Se8S [No. 5], temperature: 600, bands: hse06, carriers: holes, doping: 19 by phonons at Γ and the response to a field (r2SCAN) => relative permittivity εr (static, AMSET input) 8.1, ħω_po 16 meV
V5SiC2 [No. 140] by r2SCAN meta-GGA => lowest principal value of ρe-ph at 300 K from r2SCAN with any correction for spin-orbit interaction 20.56 μΩ cm
lithium gallium oxide [No. 8] by a calculation of effective masses (r2SCAN on HSE06's structure, without spin-orbit coupling) (remark: or more) => maximum eigenvalue of the hole effective-mass tensor 50 m_e
Fe5Ti2WO12 [No. 1] by r2SCAN+U => K0 181 GPa
(10-10) Ti2MoC3 surface [No. 194] by r2SCAN meta-GGA => work function φ 3.88 eV
Hg2ZnAs2 [No. 19] by r2SCAN+rVV10 => density ρ 8.36 g/cm^3, energy of cohesion 1.85 eV per atom
ZnBe3Se4 [No. 186], carriers: holes by a thermal average over PBEsol's bands (fitted to HSE06's, with spin-orbit coupling) => hole conductivity effective mass (HSE06 bands) 0.626 m_e
thulium orthoborate [No. 15], temperature: 300 by r2SCAN meta-GGA => LTC in the direction of easiest heat flow at 300 K from the phonon Boltzmann equation at the r2SCAN level 6.36 W/mK, isotropic average of the lattice thermal conductivity tensor at 300 K without isotopic disorder (phonon Boltzmann equation, r2SCAN meta-GGA) 5.28 W/mK, four-phonon scattering fraction for heat-carrying modes at 300 K from the Boltzmann transport equation with r2SCAN 5.7 %, κ-weighted median phonon MFP (r2SCAN, BTE, 300 K) 89.2 nm, κ_lat along the a axis at 300 K from the phonon Boltzmann equation in r2SCAN 4.80 W/mK, lattice thermal conductivity along the b axis at 300 K (BTE, r2SCAN) 4.63 W/mK